DFT results

Task: estimate the LAK on r2SCAN geometries result for an In atom (bonded to 6 O; to 7 O without the defect; 2.28 Å from the defect) at an O vacancy (charge +2; the missing O was bonded to 3 In and 1 Ga; nearest metals Ga at 2.3 Å, In at 2.3 Å, In at 2.4 Å, In at 2.7 Å and Ga at 2.9 Å) in amorphous In-Ga oxide (In:Ga = 1:2) (remark: such values missed their lab check, which had only other elements; a learned potential made the glass).
Answer: quadrupole coupling C_Q of ¹¹⁵In 111 MHz